First-principles data

## In6PAs4Sb (P3m1), Mg substituting for In (site 4 of 6), 1 in 18
PET-OMat-S (machine-learned potential) results
substitution energy: -0.2 eV

## ordered CaRhSn₀.₅Si₀.₅N (P2₁/m, no. 11)
r2SCAN meta-GGA results
mean distance from Sn to its nearest neighbour: 1.986 Å